{"formula": "NiCr₂TiO₆", "sg": "R3, no. 146", "case": "point defect Bi_{Ti}, 1 out of 4", "xc": "HSE06", "remark": "doubtful", "computed widest gap near the Fermi level [eV]": 1.547}